crystal & space group & system & functional & remark & result & experiment \\
\hline
BeAg2SiTe4 & I-4, no. 82 & - & HSE06 & - & calculated least direct gap 1.82 eV; calculated band gap with spin-orbit coupling 1.50 eV & - \\
SnY2Te & P4/mmm, no. 123 & - & r2SCAN+rVV10 & - & net magnetic moment 0.00 μB per atom & - \\
Nb7Sr16AsO24N8 & Amm2, no. 38 & - & G0W0 with spin-orbit coupling & - & calculated band gap 1.80 eV & - \\
Cu7LiP16 & P1, no. 1 & no spin & r2SCAN & - & volume 16.1 Å³ per atom & - \\
InCd2CuS4 & Pmn21, no. 31 & - & r2SCAN & - & formation energy -0.72 eV per atom & - \\
chalcopyrite CGSe & - & - & HSE06+D3 & - & calculated least direct gap 1.55 eV; calculated band gap with spin-orbit coupling 1.48 eV; density 5.71 g/cm³; energy above competing phases -73 meV/atom & band gap 1.68 eV (chalcopyrite, 300 K), band gap 1.65 eV (chalcopyrite, direct), density 5.56 g/cm³ (chalcopyrite) \\
Co10Sr12O27 & P1, no. 1 & - & r2SCAN & the magnetic order is undecided & largest atomic moment 2.42 μB; magnetisation 0.07 T; lead of parallel spins over the best other order -3 meV per magnetic atom & - \\
Mg3TeO6 (magnesium orthotellurate) & R-3, no. 148 & start: r²SCAN & GW (G0W0 from r2SCAN) & - & calculated band gap 6.34 eV & - \\
NbZr2Ge2 & P4/mbm, no. 127 & - & r2SCAN+rVV10 & - & bulk modulus 154 GPa & - \\
langasite-type HfGa5La3O14 & - & Li at an interstitial site & the study of a defect (r2SCAN, against HSE06's band edges, with one trapped carrier's self-interaction removed) & - & defect's formation energy in mid-gap, under the growth that favours it 0.93 eV; interstitial's formation energy in mid-gap, from its element -1.42 eV & - \\
V4FeNiO12 & C2, no. 5 & - & r2SCAN & - & flatness of the equilibrium shape 1.025 & - \\
CdCs3Te3 & P-1, no. 2 & - & r2SCAN+rVV10 & - & volume 43.4 Å³ per atom & - \\
ZrAs2 & Pnma & - & a learned potential, on slabs that it relaxed and DFT didn't & - & mean surface energy of the equilibrium shape, from slabs that a learned potential relaxed and DFT didn't 1.39 J/m²; share of the equilibrium shape on its main form of face, from slabs that a learned potential relaxed and DFT didn't 22 %; flatness of the equilibrium shape, from slabs that a learned potential relaxed and DFT didn't 1.02; elongation of the equilibrium shape, from slabs that a learned potential relaxed and DFT didn't 1.05; sphericity of the equilibrium shape, from slabs that a learned potential relaxed and DFT didn't 0.96 & - \\
(10-2)-oriented Be2Sr3O5 surface & P21/c, no. 14 & - & HSE06, as a correction to r2SCAN+rVV10 & - & ionisation energy by HSE06 5.49 eV; electron affinity by HSE06 at the most stable face -0.03 eV & - \\
(11-20)-oriented Sn3NiZr5 surface & P63/mcm, no. 193 & no spin & PBEsol & - & surface energy 1.71 J/m² & - \\
Ca3Li4Si2N6 & C2/m, no. 12 & - & r2SCAN & - & net magnetic moment 0.00 μB per atom & - \\